crystal & system & theory & remark & result \\
\hline
reaction MoH2Cp2* → MoH2(Cp)* + (Cp)* on Mo(110) precovered with 11.4 O per nm² & 1.75 nm² cell & r²SCAN+rVV10//rev-vdW-DF2 & the same calculation in rev-vdW-DF2 missed its lab check on clean surfaces' barriers; the layer has a lower arrangement that the search missed; the barrier may be far too high, as the path may not begin at the reactant's lowest pose & barrier height from the adsorbed reactant to the transition state 2.05 eV; transition-state level on the energy profile, with the gas-phase reactant as zero -0.34 eV \\
the reaction CHCHC* → CHC* + CH* on Rh(111) precovered with 7.9 O per nm² & 1.01 nm² cell & optB88-vdW//rev-vdW-DF2 & the same calculation in rev-vdW-DF2 missed its lab check on clean surfaces' barriers; the layer rearranges into a higher form than its reference, and a lower one may exist; the search may have missed a lower arrangement of the layer & barrier height from the adsorbed reactant to the transition state 1.51 eV; reverse activation barrier from the separately adsorbed products 1.01 eV; transition-state energy relative to that on the clean surface, both referenced to the gas phase 2.03 eV \\